Computed values

| Compound | Symmetry | System | Functional | Remark | Lowest zone-center optical phonon frequency (negative if imaginary) [cm⁻¹] |
|---|---|---|---|---|---|
| HgIn2LaSi | I4mm | - | DFT-PBEsol | - | 47.69 |
| CdMgMn4Te6 | P3m1 | - | DFT-PBEsol | not the ground state | 18.26 |
| BBrMg2N2 | C2/c | - | DFT-HSE06 | - | 63.31 |
| CsCl-type CoSi | Pm-3m | +1% uniaxial strain along [001], other dimensions held | DFT (LDA) | - | 273.1 |
| InIrRhTi | I-4m2 | - | PET-OMAD-S (machine-learned potential) | - | 137.9 |
| zinc diphosphide (ZnP2) | P6_3/mmc | in the HgP2 lattice | DFT-HSE06 | doubtful: it relaxed to a cell whose proportions differ from the given one's by over 8% | -39.37 |
| Al8P5Sb3 | Pm | +2.25% (010) biaxial strain, out-of-plane dimension fixed | DFT-PBEsol | - | 43.50 |
| GaRh3 | Pm-3m | - | DFT (LDA) | - | 143.0 |
| CaAuZn3 | I4mm | - | PET-OMAD-S (machine-learned potential) | - | 75.93 |
| AlB2-type NbB2 | P6/mmm | +2.4% shear strain between [11-20] and [0001] | DFT-PBEsol | - | 424.0 |
| MgPb4S4Se | R-3m | - | DFT-r2SCAN | - | 31.87 |
| AlMnPb | I4mm | - | HISS | doubtful: it relaxed to a cell whose proportions differ from the given one's by over 8% | 42.94 |